Crystal  Space group  System  Theory  Remark  Energy referenced to the calculation started from parallel spins [meV per Fe atom]
Sr3Fe3Si2NbO14  P321  spins up-up-down  DFT-PBEsol  -  -65.38
NaFeH3  P63/mmc  spins up-down-up-down  AM05  doubtful  138.5
Zr2FeIr  P4/mmm  spins up-up-down  DFT-PBEsol  doubtful  14.92
trigonal intermetallic FeIr₂  P3̄m1  uud state  AM05  doubtful  -13.75
CuFeCoSnGe  Pmma  spins up-up-down-down  DFT-PBEsol  doubtful  39.25
MgFeIr  Imma  spins up-down-up-down  DFT-r2SCAN  doubtful  -50.21
cubic elemental iron  Fm3̄m  moments aligned ↑↑↓↓  AM05  doubtful: it includes the strain energy of another functional's geometry  -13.28
rhombohedral intermetallic Ta₂Fe₃Co  R3̄m  uud state  DFT-r2SCAN  doubtful  217.6
tetragonal intermetallic TiFe₂In  P4/mmm  moments aligned ↑↑↓↓  DFT-r2SCAN  doubtful  76.57
FeNi2Se4  C2/m  spins 120° spiral  BLYP  doubtful: it includes the strain energy of another functional's geometry  4.638
tetragonal iron germanide (Fe₄Ge)  I4/m  uud state  DFT-HSE06  doubtful  443.8
tetragonal titanium iron nitride (TiFeN)  P4/nmm  ↑↓↑↓ spin order  DFT-HSE06  doubtful  821.8